crystal	symmetry	case	theory	remark	E_f [eV]
Hf₃ZrTi₂N₆	#2	neutral titanium vacancy, 24-atom cell, μi = μi(pure element)	BLYP	doubtful: it includes the strain energy of another functional's geometry	1.99
Nb₂CN	#164	neutral carbon vacancy, referenced to the elemental phases, 36 atoms per supercell, biaxial ε∥ = +2% in (0001)	PET-OMat-S (machine-learned potential)	-	1.03
CsKTl₂O₂	#2	neutral potassium vacancy, 36-atom cell, μi = μi(pure element)	LDA	doubtful: it includes the strain energy of another functional's geometry	2.52
ZrTi₃O₈	#21	neutral titanium vacancy (site 1 of 2), 36-atom cell, μi = μi(pure element)	PBE	-	13.39
InGa₂N₃	#186	neutral nitrogen vacancy (next to 1 Ga and 3 In), 36-atom cell, μi = μi(pure element)	PBE	doubtful: it includes the strain energy of another functional's geometry	1.10
WMoSe4	P-6m2	neutral Mo-on-W antisite, under +3% of biaxial strain in the (0001) plane, 24-atom cell, from the pure elements	PBE	doubtful: it includes the strain energy of another functional's geometry	-0.42
InGa₇As₈	#1	neutral gallium vacancy (site 6 of 7), 32-atom cell, μi = μi(pure element)	PBEsol	-	3.00
Li₃Sb (lithium antimonide)	#225	neutral antimony vacancy, 32-atom supercell, Sb-rich conditions	PBEsol	-	3.48
NbVN₂	#174	neutral niobium vacancy (site 1 of 3), 36-atom cell, μi = μi(pure element)	PBEsol	-	2.87
In₂Ga₃AlP₆	#156	neutral gallium vacancy (site 3 of 3), 36-atom cell, μi = μi(pure element)	r²SCAN+D3(BJ)	doubtful: it includes the strain energy of another functional's geometry	4.97
MoSeTe	#187	neutral molybdenum vacancy (next to 6 Te), 24-atom cell, μi = μi(pure element)	PET-OMAD-S+D3(BJ) (machine-learned potential)	-	2.54
NbW₃Se₈	#25	neutral niobium-on-tungsten antisite (site 1 of 3), 24-atom cell, μi = μi(pure element)	LDA	doubtful: it includes the strain energy of another functional's geometry	-0.90
In₅P₂AsSb₂	#1	neutral indium vacancy (site 2 of 5), 30-atom cell, μi = μi(pure element)	PBE+D3	doubtful: it includes the strain energy of another functional's geometry	2.17
FePdNi₂	#123	neutral nickel-on-iron antisite, 32-atom cell, μi = μi(pure element)	r2SCAN	-	0.57
HgZnTe₂	#186	neutral zinc-on-mercury antisite, 32-atom cell, μi = μi(pure element)	PET-OMAD-S (machine-learned potential)	-	-0.57
Nb₂AlC MAX phase	-	neutral aluminum-on-carbon antisite, 32-atom cell, μi = μi(pure element)	PET-MAD-S 1.6 (machine-learned potential)	-	6.14
orthorhombic indium monosulfide	#58	neutral interstitial sulfur, 32-atom supercell, In-rich conditions	r2SCAN	doubtful: it relaxed to a cell whose proportions differ from the given one's by over 8%	2.42
Ti₂CoNiSi₈	#65	neutral nickel-on-silicon antisite (next to 2 Co, 4 Si and 2 Ti), 24-atom cell, μi = μi(pure element)	r2SCAN	-	0.96
MnP-type palladium monosilicide	#62	neutral silicon vacancy, 32-atom supercell, Pd-rich conditions	SevenNet-l3i5 (machine-learned potential)	-	-0.26
2H-tungsten disulfide	#194	neutral interstitial sulfur, 24-atom supercell, S-rich conditions	r2SCAN	doubtful: it includes the strain energy of another functional's geometry	3.30
InGa₃As₄	#115	neutral gallium vacancy (site 2 of 2), 32-atom cell, μi = μi(pure element)	LDA	-	3.17
Cs₂SnI₆ (cesium tin(IV) iodide)	#225	neutral tin vacancy, 36-atom cell, μi = μi(pure element)	r²SCAN+D3(BJ)	doubtful: it includes the strain energy of another functional's geometry	5.48
GaB₅As₆	#25	neutral boron-on-arsenic antisite (site 3 of 4), 24-atom cell, μi = μi(pure element)	r2SCAN	doubtful	2.79
Na3K2F5	R-3m	neutral H interstitial, 30-atom cell, from the pure elements	PBE	doubtful: it includes the strain energy of another functional's geometry	2.99